Simulation summary

NbMoSe$_5$ (P2$_1$/m), in the unit cell of NbCrSe$_5$
functional: r2SCAN+rVV10
DOS within ~0.4 eV of E$_F$: 0.242 states/eV per atom

Bi$_2$Ir$_2$O$_7$ (Fd$\bar{3}$m)
functional: LDA
DOS within ~0.4 eV of E$_F$: 0.344 states/eV per atom

WSi$_2$ (Pnma)
functional: rev-vdW-DF2
DOS within ~0.4 eV of E$_F$: 0.104 states/eV per atom

Nb$_8$Mo$_6$FeNi (Fmmm)
functional: BEEF-vdW
DOS within ~0.4 eV of E$_F$: 0.807 states/eV per atom

PtNiAl$_2$ (Pm$\bar{3}$m)
functional: MN15-L
DOS within ~0.4 eV of E$_F$: 0.373 states/eV per atom

Nb3NiO8 (Cm)
functional: r2SCAN+rVV10
DOS within ~0.4 eV of E$_F$: 0.191 states/eV per atom
electron spin polarization in an energy window around E$_F$: -5.33 %
largest single-site spin moment (m$_{max}$): 1.664 μB

ZrPdSb (Pnma)
functional: HSE06
DOS within ~0.4 eV of E$_F$: 0.363 states/eV per atom

Sn$_2$Si$_4$C$_3$Ge$_3$ (Pmm2), (010) biaxial strain, ε$_∥$ = +2%, ε$_⊥$ = 0
functional: LDA
DOS within ~0.4 eV of E$_F$: 0.049 states/eV per atom